DFT results

When a regular Si-Si bond near the interface of SiO2 on Si(001) (model 2) (0.7 Å into the Si from interface 1, at a site bonded to 1 O + 3 Si, Fermi level at the VBM of Si) is calculated with HSE (remark: one site in one model; not checked against measurements), the formation energy referenced to the neutral as-built site, charge state 0 is 0.00 eV.

We ran optB88-vdW//r2SCAN+rVV10 on MoO2Cl2 adsorbed on a full inhibitor layer of isopropanol (bound by iPrOH + OH* → C3H7O* + H2O; 3.6 per nm²), less one molecule per cell, on amorphous Al<sub>2</sub>O<sub>3</sub> film surface with an areal OH density of 7.2/nm² (slab cell with a surface area of 1.11 nm²) (remark: not checked against measurements; one patch of a glass that a learned potential made; the slab has a lower form) and found that its adsorption energy for molecular (undissociated) adsorption, negative if favorable is -1.25 eV.

When H2 adsorbed on amorphous MoO3 with 4.1 OH per nm² (a model of molybdenum's native oxide), carrying the product of Mo(CO)6 → Mo(CO)5* + CO (slab cell with a surface area of 1.46 nm²) is calculated with HSE06-D3(BJ)//r2SCAN+rVV10 (remark: not checked against measurements; one patch of a glass that a learned potential made; the precursor's own reaction is doubtful), the adsorption energy for molecular (undissociated) adsorption, negative if favorable is -0.18 eV.

We ran ωB97M-V//ωB97X-D3(BJ) on the gas-phase reaction e + GaCl<sub>3</sub>(OH<sub>2</sub>) → H<sub>2</sub>O⁺ + GaCl<sub>3</sub> + 2e (remark: not checked against measurements) and found that its thermochemical threshold E<sub>th</sub>(0 K) is 13.28 eV.